At the HSE06 level, In4S3Se3 in C2, monoclinic shows a shortest distance between two atoms of 2.542 Å.

According to HSE06, the (10-10) surface of ScZr2Zn6 in P6/mmm (19.2 Å film) (remark: doubtful: it includes the strain energy of another functional's geometry) has a surface energy of 1.77 J/m².

According to optB88-vdW, AuAl7 in Fm-3m, cubic (remark: doubtful) has a density of states within about 0.4 eV of the Fermi level of 0.369 states/eV per atom.

At the HISS+SOC level, the LiCdPSe4 (100) surface in I-4, tetragonal (12.4 Å film) shows a computed smallest direct gap of 3.375 eV.